* underdense amorphous InGaZnO4 of density 4.75 g/cm³, In atom (neighbours O at 2.02, 2.15, 2.17, 2.22 and 2.45 Å; H at 2.08 Å; nearest metal Ga at 2.97 Å; 2.08 Å from the defect) at interstitial H (charge 0; as H on metal; nearest metals Zn at 1.6 Å, In at 2.1 Å, Zn at 3.2 Å, In at 3.5 Å and Ga at 3.6 Å): LAK on r2SCAN geometries (remark: a learned potential made the glass; the structure isn't a minimum in HSE06; the isotropic part lacks core polarization; this form is never the stable one in HSE06) ¹¹⁵In Fermi contact hyperfine coupling -215 MHz, smallest-magnitude principal value of the ¹¹⁵In hyperfine tensor -193 MHz, ¹¹⁵In HFCC (intermediate-magnitude principal component) -221 MHz, ¹¹⁵In HFCC (largest-magnitude principal component) -231 MHz